When the etch step (*Si)(*SiH)SiCl2 + HCl(g) → (*SiH)SiCl3 + *SiH (HCl breaking the Si-Si back bond; once the site has reacted with 1 HCl) on H-terminated Si(110) (one H per surface Si atom) (computational cell spanning 1.25 nm² in the surface plane) is calculated with transition-state theory on HSE06-D3(BJ)//r2SCAN+rVV10 with a CCSD(T) cluster correction (remark: r2SCAN+rVV10 missed its lab check on barriers), the common logarithm of the rate in s⁻¹ per empty site for crossing the barrier from the gas at 1 Torr and 25 °C is -27.7, the common logarithm of the rate in s⁻¹ per empty site for crossing the barrier from the gas at 1 Torr and 250 °C is -14.6, the common logarithm of the rate in s⁻¹ per empty site for crossing the barrier from the gas at 1 Torr and 600 °C is -7.5, the log10 of the elementary-step rate constant in s⁻¹ from the adsorbed state at T = 25 °C is -22.0 and the log10 of the elementary-step rate constant in s⁻¹ from the adsorbed state at T = 250 °C is -7.5.